| Crystal | Space group | Theory | Result |
|---|---|---|---|
| C24H32CuN4O6 | P-1 | r2SCAN+rVV10 | hole mass along an axis tilted 10° from [1−10] 14 m_e; hole eff. mass (13° from c) 16 m_e |
| AgInHfS3 | Cmcm | DFT-r2SCAN | effective hole mass parallel to a 0.35 m_e; effective hole mass along the crystallographic c axis 0.45 m_e; m_h* along b 0.82 m_e |